Simulation summary

According to r2SCAN+U, Mo₂Lu₂O₇ (No. 88) has a ρ of 8.18 g/cc and an energy above the convex hull of competing phases of 5 meV per atom.
According to HSE06, ZnHfGeO (No. 129) has a calculated bandgap energy of 0.00 eV.